Calculated properties

compound; system; method; remark; result
amorphous HfO2 with 6.7×10¹⁴ OH/cm²; "reaction O-H* + Hf(NO3)4 → O-Hf(NO3)3* + HNO3 at a full inhibitor layer of (dimethylamino)trimethylsilane (bound by SiMe3(NMe2) + H* → SiC3H9* + C2H7N; 2.5 per nm²), less one molecule per cell,, 1.19 nm² of surface per supercell"; HSE06-D3(BJ)//r2SCAN+rVV10; "not checked against measurements; one patch of a glass that a learned potential made"; reaction energy between isolated reactants and isolated products -1.41 eV
clean W(110); reaction Ru(acac)3 → Ru(acac)2* + acac* (Ru(acac)3 = tris(acetylacetonato)ruthenium), 1.48 nm² of surface per supercell; optB88-vdW//r2SCAN+rVV10; "not checked against measurements; a structure isn't fully relaxed"; energy of the adsorbed products relative to the separated reactants -6.41 eV
amorphous WO3 with 4.1 OH per nm² (a model of tungsten's native oxide); "reaction [C4H9O3P]H* + HfCl4 → [C4H9O3P]HfCl3* + HCl at a full inhibitor layer of butylphosphonic acid (bound by BuPO3H2 + OH* → PC4H10O3* + H2O; 1.4 per nm²), less one molecule per cell,, 1.46 nm² cell"; r2SCAN+rVV10; one patch of a glass that a learned potential made; "q_B(reacting O, TS) from Bader charge analysis -1.49 e; q_B(reacting H, TS) from Bader charge analysis 0.51 e; q_B(reacting Hf, TS) from Bader charge analysis 2.55 e; q_B(reacting Cl, TS) from Bader charge analysis -0.52 e"
amorphous Si3N4 with 4.3 NH2 and 4.3 NH per nm², carrying the product of N-H* + Ru(EtCp)(NC4H4) → N-Ru(EtCp)* + pyrrole; H2 adsorbed, 1.16 nm² of surface per supercell; transition-state theory on optB88-vdW//r2SCAN+rVV10; "not checked against measurements; one patch of a glass that a learned potential made; the precursor's own reaction is doubtful; the slab has a lower form"; "Arrhenius activation energy for molecular desorption (250 °C) 0.04 eV; base-10 logarithm of the rate constant for desorption of the intact molecule in s⁻¹ at 150 °C 12.4; base-10 logarithm of the rate constant for desorption of the intact molecule in s⁻¹ at 250 °C 12.5; base-10 logarithm of the rate constant for desorption of the intact molecule in s⁻¹ at 350 °C 12.5; base-10 logarithm of the rate constant for desorption of the intact molecule in s⁻¹ at 450 °C 12.6"
clean TiN(100) surface; "reaction MoF6 → MoF5* + F* at a full inhibitor layer of acetic acid (bound by AcOH → C2H3O2* + ½ H2; 5.6 per nm²), 1.78 nm² surface unit cell, gas-phase pressure of 10 Pa"; transition-state theory on rev-vdW-DF2//r2SCAN+rVV10; "not checked against measurements; each molecule is taken to wait as the bound ion; from a constrained structure, not a true saddle; its electronic state is in doubt; other bonds change too; the adsorbed precursor is ionized, so this holds only at about one per cell; the inhibitors move aside, over an unknown barrier; the product can fall back, so it assumes a further step that takes 1 s; the top may be a constrained point on the way into the layer; with estimated vibrations"; log₁₀ of the net reaction rate per surface site (s⁻¹) at 250 °C, side reactions ignored -4.9
amorphous Al2O3 with 7.2×10¹⁴ OH/cm²; "reaction C4H7O2* + H2 → nPrCOOH + H* at a full inhibitor layer of butanoic acid (bound by nPrCOOH + OH* → C4H7O2* + H2O; 4.5 per nm²), 1.11 nm² of surface per supercell"; r2SCAN+rVV10; "one patch of a glass that a learned potential made; the reference surface relaxed to a lower form; the slab has a lower form"; "d_TS(H–O) of the bond formed in the reaction 1.19 Å; d_TS(H–Al) of the bond formed in the reaction 1.78 Å; H-H separation in the transition state, bond broken in the reaction 1.07 Å; O–Al separation at the saddle point for the bond that breaks 2.11 Å; minimum possible magnitude of the transition state's imaginary frequency 843 1/cm; zero-point energy of the transition state less that of the separated reactants 0.15 eV"
Mo native oxide, modeled as a-MoO3 with 4.1 OH/nm²; "reaction O-H* + Ru(EtCp)2 → O-Ru(EtCp)* + EtCpH (Ru(EtCp)2 = bis(ethylcyclopentadienyl)ruthenium) at a full inhibitor layer of butanethiol (bound by BuSH + OH* → C4H9S* + H2O; 4.1 per nm²), less one molecule per cell,, 1.46 nm² of surface per supercell"; optB88-vdW//r2SCAN+rVV10; "not checked against measurements; a spectator ligand has slipped on or left its metal; its electronic state is in doubt; one patch of a glass that a learned potential made; other bonds change too"; energy of the adsorbed products relative to the separated reactants 0.04 eV
hydrogen-passivated Si0.5Ge0.5(100)-(2×1) surface with a single H on every dimer atom; reaction Si-H* + PH2(tBu) → Si-PH(tBu)* + H2 (PH2(tBu) = (tert-butyl)phosphine), 1.22 nm² surface unit cell, gas-phase pressure of 10 Pa; transition-state theory on r2SCAN+rVV10; "this method missed its lab check on sticking probabilities; one random arrangement of the alloy; with estimated vibrations"; "log₁₀ of the net reaction rate per surface site (s⁻¹) at 150 °C, side reactions ignored -17.4; log₁₀ of the net reaction rate per surface site (s⁻¹) at 250 °C, side reactions ignored -14.1; log₁₀ of the net reaction rate per surface site (s⁻¹) at 350 °C, side reactions ignored -11.8; log₁₀ of the net reaction rate per surface site (s⁻¹) at 450 °C, side reactions ignored -10.1"
bare Ru(0001); "reaction [C8H17S]* + Hf(NMe2)4 → NMe2* + [C8H17S]Hf(NMe2)3 (Hf(NMe2)4 = tetrakis(dimethylamido)hafnium) at a full inhibitor layer of 1-octanethiol (bound by OctSH → C8H17S* + ½ H2; 5.7 per nm²), 1.57 nm² cell, gas at 10 Pa"; transition-state theory on optB88-vdW//r2SCAN+rVV10; "not checked against measurements; an inhibitor lifts off the surface, over an unknown barrier; from a constrained structure, not a true saddle; the final products' energy is unknown; with estimated vibrations"; "log₁₀ of the net reaction rate per surface site (s⁻¹) at 150 °C, side reactions ignored -101.3; log₁₀ of the net reaction rate per surface site (s⁻¹) at 250 °C, side reactions ignored -83.2; log₁₀ of the net reaction rate per surface site (s⁻¹) at 350 °C, side reactions ignored -70.9"
bare NiAl(110); "MoCl5 adsorbed on a full inhibitor layer of butanethiol (bound by BuSH → C4H9S* + ½ H2; 6.5 per nm²), 0.92 nm² cell"; transition-state theory on optB88-vdW//r2SCAN+rVV10; "not checked against measurements; the adsorbed precursor is ionized, so this holds only at about one per cell; with estimated vibrations"; "Arrhenius activation energy for molecular desorption (400 °C) 1.12 eV; base-10 logarithm of the rate constant for desorption of the intact molecule in s⁻¹ at 250 °C 6.0; base-10 logarithm of the rate constant for desorption of the intact molecule in s⁻¹ at 400 °C 8.5; base-10 logarithm of the rate constant for desorption of the intact molecule in s⁻¹ at 550 °C 10.0"
bare Rh(111); "tetrakis(dimethylamido)hafnium adsorbed on a full inhibitor layer of (dimethylamino)trimethylsilane (bound by SiMe3(NMe2) → SiC5H14N* + ½ H2; 2.0 per nm²), 0.99 nm² cell, gas at 10 Pa"; transition-state theory on rev-vdW-DF2//r2SCAN+rVV10; "not checked against measurements; its electronic state is in doubt; r2SCAN+rVV10's magnetism here may be an artefact; with estimated vibrations"; log₁₀ of the equilibrium fractional surface coverage of the undissociated molecule at 250 °C, reactions excluded -7.8
Mo(110)-(2×1)-O (0.5 ML, threefold hollow sites); "reaction Hf(NMe2)4 → C8H23HfN4* + H* (by C-H scission, on the surface's metal atoms; Hf(NMe2)4 = tetrakis(dimethylamido)hafnium) at a full inhibitor layer of aniline (bound by aniline → C6H6N* + ½ H2; 3.9 per nm²), 1.82 nm² of surface per supercell"; optB88-vdW//r2SCAN+rVV10; "not checked against measurements; a product has no bond to the surface, and might desorb; the inhibitors move aside, over an unknown barrier"; energy of the adsorbed products relative to the separated reactants 0.09 eV
wurtzite CoO(0001) with 5.7 bridging OH per nm² (a model of native cobalt oxide); "reaction [C4H9O3P]H* + MoCl5 → [C4H9O3P]MoCl4* + HCl at a full inhibitor layer of butylphosphonic acid (bound by BuPO3H2 → PC4H10O3* + H*; 2.8 per nm²), 1.40 nm² surface unit cell, gas-phase pressure of 10 Pa"; transition-state theory on optB88-vdW//r2SCAN+rVV10; "not checked against measurements; a chelated product may be lower; the separated products may be too high; this method nearly closes the oxide's gap; with estimated vibrations"; "E_a for desorption of the gaseous product (Arrhenius, 400 °C) 0.46 eV; log10 of the rate coefficient for desorption of the gaseous product in s⁻¹ at 400 °C 11.7"
bare Cu(111); "reaction Ru(EtCp)2 → Ru(EtCp)* + EtCp* (Ru(EtCp)2 = bis(ethylcyclopentadienyl)ruthenium) at a full inhibitor layer of butanoic acid (bound by nPrCOOH → C4H7O2* + ½ H2; 6.1 per nm²), less one molecule per cell,, 1.48 nm² cell, gas at 10 Pa"; transition-state theory on r2SCAN+rVV10; "not checked against measurements; a surface atom is drawn up, over an unknown barrier; from a constrained structure, not a true saddle; the final products' energy is unknown; the inhibitors move aside, over an unknown barrier; with estimated vibrations"; "log₁₀ of the net reaction rate per surface site (s⁻¹) at 150 °C, side reactions ignored -47.9; log₁₀ of the net reaction rate per surface site (s⁻¹) at 250 °C, side reactions ignored -38.9; log₁₀ of the net reaction rate per surface site (s⁻¹) at 350 °C, side reactions ignored -32.7"
bare Si-Co-Si-terminated CoSi2(111) surface; "MoCl5 adsorbed on a full inhibitor layer of butanethiol (bound by BuSH → C4H9S* + H*; 3.6 per nm²), less one molecule per cell,, 1.10 nm² of surface per supercell"; transition-state theory on optB88-vdW//r2SCAN+rVV10; "not checked against measurements; with estimated vibrations"; "Arrhenius activation energy for molecular desorption (400 °C) 2.08 eV; base-10 logarithm of the rate constant for desorption of the intact molecule in s⁻¹ at 250 °C -1.2; base-10 logarithm of the rate constant for desorption of the intact molecule in s⁻¹ at 400 °C 3.3; base-10 logarithm of the rate constant for desorption of the intact molecule in s⁻¹ at 550 °C 6.1"
clean Pt(111); "HfCl4 adsorbed on a full inhibitor layer of butylphosphonic acid (bound by BuPO3H2 → PC4H10O3* + ½ H2; 4.8 per nm²), less one molecule per cell,, 1.67 nm² surface unit cell, gas-phase pressure of 10 Pa"; transition-state theory on optB88-vdW//r2SCAN+rVV10; "not checked against measurements; the reference layer relaxed to a lower form; with estimated vibrations"; log₁₀ of the equilibrium fractional surface coverage of the undissociated molecule at 250 °C, reactions excluded 0.0